First-principles data

compound	symmetry	functional	result
Cs2RbCoCl6	Fm-3m	r²SCAN+U+rVV10	5p orbital population per Cs atom (occupied states) 6.0; centre of gravity of the occupied Cs 5p states with respect to the top of the valence band -6.17 eV; 4p orbital population per Rb atom (occupied states) 6.0; centre of gravity of the occupied Rb 4p states with respect to the top of the valence band -8.86 eV; 3d orbital population per Co atom (occupied states) 7.4; centre of gravity of the occupied Co 3d states with respect to the top of the valence band -1.93 eV
LaPd<sub>3</sub>Zn<sub>9</sub>	C2/m	r2SCAN meta-GGA	3d orbital population per Zn atom (occupied states) 10; E<sub>F</sub>-referenced center of mass of the occupied Zn 3d partial DOS -7.49 eV
Ta<sub>6</sub>RhAu	Pm-3	r2SCAN meta-GGA	5d orbital population per Ta atom (occupied states) 4.0; E<sub>F</sub>-referenced center of mass of the occupied Ta 5d partial DOS -2.47 eV; 4d orbital population per Rh atom (occupied states) 8.1; E<sub>F</sub>-referenced center of mass of the occupied Rh 4d partial DOS -3.45 eV; 5d orbital population per Au atom (occupied states) 9.3; E<sub>F</sub>-referenced center of mass of the occupied Au 5d partial DOS -6.15 eV
Er2SiO4Se	Pbcm	r2SCAN meta-GGA	5d orbital population per Er atom (occupied states) 1.3; centre of gravity of the occupied Er 5d states with respect to the top of the valence band -4.81 eV; 3p orbital population per Si atom (occupied states) 0.8; centre of gravity of the occupied Si 3p states with respect to the top of the valence band -7.10 eV; 2p orbital population per O atom (occupied states) 5.0; centre of gravity of the occupied O 2p states with respect to the top of the valence band -5.51 eV
MgRu<sub>6</sub>Ga<sub>5</sub>	Immm	r2SCAN meta-GGA	4d orbital population per Ru atom (occupied states) 7.5; E<sub>F</sub>-referenced center of mass of the occupied Ru 4d partial DOS -2.02 eV; 4s orbital population per Ga atom (occupied states) 1.0; E<sub>F</sub>-referenced center of mass of the occupied Ga 4s partial DOS -7.29 eV; 4p orbital population per Ga atom (occupied states) 2.1; E<sub>F</sub>-referenced center of mass of the occupied Ga 4p partial DOS -3.70 eV
Ti<sub>2</sub>Ru<sub>5</sub>AlB<sub>2</sub>	P4/mbm	r2SCAN meta-GGA	2p orbital population per B atom (occupied states) 2.4; E<sub>F</sub>-referenced center of mass of the occupied B 2p partial DOS -4.17 eV
Y<sub>8</sub>CuTe<sub>4</sub>Se<sub>3</sub>	R-3m	r²SCAN+rVV10	5p orbital population per Te atom (occupied states) 4.6; E<sub>F</sub>-referenced center of mass of the occupied Te 5p partial DOS -4.17 eV; 4p orbital population per Se atom (occupied states) 4.6; E<sub>F</sub>-referenced center of mass of the occupied Se 4p partial DOS -5.12 eV
LaCu<sub>2</sub>F<sub>8</sub>	C2	r2SCAN meta-GGA	5d orbital population per La atom (occupied states) 0.8; E<sub>F</sub>-referenced center of mass of the occupied La 5d partial DOS -4.31 eV; 4f orbital population per La atom (occupied states) 0.2; E<sub>F</sub>-referenced center of mass of the occupied La 4f partial DOS -3.54 eV; 3d orbital population per Cu atom (occupied states) 8.8; E<sub>F</sub>-referenced center of mass of the occupied Cu 3d partial DOS -3.42 eV
TlMnZrS3	Cmcm	r2SCAN meta-GGA	6s orbital population per Tl atom (occupied states) 1.9; E<sub>F</sub>-referenced center of mass of the occupied Tl 6s partial DOS -5.86 eV; 6p orbital population per Tl atom (occupied states) 0.9; 3d orbital population per Mn atom (occupied states) 5.5; E<sub>F</sub>-referenced center of mass of the occupied Mn 3d partial DOS -3.39 eV; 4d orbital population per Zr atom (occupied states) 2.8
C<sub>2</sub>H<sub>12</sub>F<sub>6</sub>N<sub>2</sub>Si (bis(methylammonium) hexafluorosilicate)	Pnnm	r²SCAN+rVV10	2p orbital population per N atom (occupied states) 4.1; centre of gravity of the occupied N 2p states with respect to the top of the valence band -5.15 eV; 1s orbital population per H atom (occupied states) 0.6; centre of gravity of the occupied H 1s states with respect to the top of the valence band -4.35 eV; 3p orbital population per Si atom (occupied states) 0.6; centre of gravity of the occupied Si 3p states with respect to the top of the valence band -3.84 eV
CuPdZr2F11	C2/m	r2SCAN meta-GGA	3d orbital population per Cu atom (occupied states) 9.7; E<sub>F</sub>-referenced center of mass of the occupied Cu 3d partial DOS -1.15 eV; 4d orbital population per Pd atom (occupied states) 8.4; E<sub>F</sub>-referenced center of mass of the occupied Pd 4d partial DOS -2.96 eV; 4d orbital population per Zr atom (occupied states) 1.5; E<sub>F</sub>-referenced center of mass of the occupied Zr 4d partial DOS -7.33 eV
PdRhO<sub>4</sub>	Fdd2	r2SCAN meta-GGA	4d orbital population per Pd atom (occupied states) 7.9; E<sub>F</sub>-referenced center of mass of the occupied Pd 4d partial DOS -4.44 eV; 4d orbital population per Rh atom (occupied states) 6.9; E<sub>F</sub>-referenced center of mass of the occupied Rh 4d partial DOS -3.63 eV; 2p orbital population per O atom (occupied states) 4.8; E<sub>F</sub>-referenced center of mass of the occupied O 2p partial DOS -4.23 eV
C<sub>9</sub>H<sub>18</sub>N<sub>2</sub>O<sub>2</sub>	P-1	r²SCAN+rVV10	2p orbital population per C atom (occupied states) 2.9; centre of gravity of the occupied C 2p states with respect to the top of the valence band -4.16 eV; 1s orbital population per H atom (occupied states) 0.7; centre of gravity of the occupied H 1s states with respect to the top of the valence band -4.72 eV; 2p orbital population per O atom (occupied states) 4.7; centre of gravity of the occupied O 2p states with respect to the top of the valence band -2.53 eV
La<sub>4</sub>PtN<sub>2</sub>Te<sub>2</sub>	C2/m	r²SCAN+rVV10	5d orbital population per La atom (occupied states) 1.8; centre of gravity of the occupied La 5d states with respect to the top of the valence band -2.16 eV; 4f orbital population per La atom (occupied states) 0.2; centre of gravity of the occupied La 4f states with respect to the top of the valence band -1.15 eV; 5d orbital population per Pt atom (occupied states) 9.1; centre of gravity of the occupied Pt 5d states with respect to the top of the valence band -2.17 eV
AgIn<sub>6</sub>Ga<sub>3</sub>	P2<sub>1</sub>/c	r2SCAN meta-GGA	4s orbital population per Ga atom (occupied states) 1.2; E<sub>F</sub>-referenced center of mass of the occupied Ga 4s partial DOS -5.85 eV; 4p orbital population per Ga atom (occupied states) 2.1; E<sub>F</sub>-referenced center of mass of the occupied Ga 4p partial DOS -3.57 eV
EuTa2O6	P4/mmm	r2SCAN meta-GGA	5d orbital population per Eu atom (occupied states) 0.8; E<sub>F</sub>-referenced center of mass of the occupied Eu 5d partial DOS -5.83 eV; 4f orbital population per Eu atom (occupied states) 6.7; E<sub>F</sub>-referenced center of mass of the occupied Eu 4f partial DOS -0.11 eV; 5d orbital population per Ta atom (occupied states) 2.3; E<sub>F</sub>-referenced center of mass of the occupied Ta 5d partial DOS -6.95 eV
Ca<sub>4</sub>In<sub>3</sub>Ge<sub>4</sub>	C2/m	r2SCAN meta-GGA	5s orbital population per In atom (occupied states) 1.3; E<sub>F</sub>-referenced center of mass of the occupied In 5s partial DOS -5.84 eV; 5p orbital population per In atom (occupied states) 2.2; E<sub>F</sub>-referenced center of mass of the occupied In 5p partial DOS -3.66 eV; 4s orbital population per Ge atom (occupied states) 1.5; E<sub>F</sub>-referenced center of mass of the occupied Ge 4s partial DOS -8.57 eV
AgSeF<sub>6</sub>	Fm-3m	r2SCAN meta-GGA	4d orbital population per Ag atom (occupied states) 9.6; E<sub>F</sub>-referenced center of mass of the occupied Ag 4d partial DOS -1.97 eV; 4p orbital population per Se atom (occupied states) 1.5; E<sub>F</sub>-referenced center of mass of the occupied Se 4p partial DOS -8.16 eV; 2p orbital population per F atom (occupied states) 5.4; E<sub>F</sub>-referenced center of mass of the occupied F 2p partial DOS -4.63 eV
MoTe<sub>3</sub>SeBr	P-1	r²SCAN+rVV10	4d orbital population per Mo atom (occupied states) 5.3; centre of gravity of the occupied Mo 4d states with respect to the top of the valence band -2.45 eV; 5s orbital population per Te atom (occupied states) 1.9; centre of gravity of the occupied Te 5s states with respect to the top of the valence band -11.09 eV; 5p orbital population per Te atom (occupied states) 3.9; centre of gravity of the occupied Te 5p states with respect to the top of the valence band -3.04 eV
Zr9Mo4O3	P63/mmc	r2SCAN meta-GGA	4d orbital population per Zr atom (occupied states) 2.9; E<sub>F</sub>-referenced center of mass of the occupied Zr 4d partial DOS -1.92 eV; 4d orbital population per Mo atom (occupied states) 5.3; E<sub>F</sub>-referenced center of mass of the occupied Mo 4d partial DOS -2.23 eV; 2p orbital population per O atom (occupied states) 4.8; E<sub>F</sub>-referenced center of mass of the occupied O 2p partial DOS -7.00 eV
Sr<sub>2</sub>Pt<sub>3</sub>CuGa<sub>4</sub>	P-4m2	r2SCAN meta-GGA	5d orbital population per Pt atom (occupied states) 9.1; E<sub>F</sub>-referenced center of mass of the occupied Pt 5d partial DOS -3.51 eV; 3d orbital population per Cu atom (occupied states) 9.7; E<sub>F</sub>-referenced center of mass of the occupied Cu 3d partial DOS -3.17 eV; 4s orbital population per Ga atom (occupied states) 1.4; E<sub>F</sub>-referenced center of mass of the occupied Ga 4s partial DOS -6.59 eV
Ba<sub>2</sub>YCu<sub>5</sub>S<sub>6</sub>	C2/m	r2SCAN meta-GGA	5p orbital population per Ba atom (occupied states) 6.0; centre of gravity of the occupied Ba 5p states with respect to the top of the valence band -13.28 eV; 4d orbital population per Y atom (occupied states) 1.9; 3d orbital population per Cu atom (occupied states) 9.8; centre of gravity of the occupied Cu 3d states with respect to the top of the valence band -2.19 eV; 3p orbital population per S atom (occupied states) 5.1
In<sub>5</sub>Sn<sub>4</sub>Bi<sub>2</sub>	C2/m	r2SCAN meta-GGA	5s orbital population per In atom (occupied states) 1.3; E<sub>F</sub>-referenced center of mass of the occupied In 5s partial DOS -4.67 eV; 5p orbital population per In atom (occupied states) 1.7; E<sub>F</sub>-referenced center of mass of the occupied In 5p partial DOS -3.62 eV; 5s orbital population per Sn atom (occupied states) 1.6; E<sub>F</sub>-referenced center of mass of the occupied Sn 5s partial DOS -6.59 eV
La2AgCuO2Se2	P-4m2	r2SCAN meta-GGA	4d orbital population per Ag atom (occupied states) 9.8; centre of gravity of the occupied Ag 4d states with respect to the top of the valence band -4.17 eV; 5d orbital population per La atom (occupied states) 1.3; centre of gravity of the occupied La 5d states with respect to the top of the valence band -3.70 eV; 4f orbital population per La atom (occupied states) 0.2; centre of gravity of the occupied La 4f states with respect to the top of the valence band -2.78 eV